At the PBEsol level, the (110) surface of Ir-Cu-Al compound IrCuAl2 in Cmme (6.4 Å thin film) shows a density of states within about 0.2 eV of the Fermi level of 0.490 states/eV per atom. At the r2SCAN level, the (10-11) surface of Ag-Cu-In compound Ag2Cu2In in R-3m (7.5 Å thin film) (remark: doubtful) shows a density of states within about 0.2 eV of the Fermi level of 0.333 states/eV per atom. At the r2SCAN level, the (10-10) surface of Sr-Rh compound SrRh2 in P6_3/mmc (9.3 Å thin film) shows a density of states within about 0.2 eV of the Fermi level of 1.003 states/eV per atom. At the PBEsol level, a thin film exposing the (110) face of Pd-Al compound PdAl (approximately 10 Å thick, with Zn on the outermost Al sites) shows a density of states within about 0.2 eV of the Fermi level of 0.334 states/eV per atom.